PBE0-D3(BJ)//ωB97X-D3(BJ) gives the fragmentation of an isolated Sc(SiH₃)₃ molecule into Sc(SiH₃)₂⁻ and SiH₃ upon electron attachment (remark: not checked against measurements; a ground state's spin is unsure) a thermodynamic energy threshold E_thr at 0 K of 0.80 eV.

rev-vdW-DF2//r²SCAN+rVV10 predicts that pyrrole adsorbed on amorphous Si3N4 with 4.3 NH2 and 4.3 NH per nm² (coverage 0.86 per nm², intact) (remark: not checked against measurements; one small patch, and a learned potential made the glass; the surface is metastable, as it has a lower form) has a ΔE_ads (negative means binding) of -0.71 eV.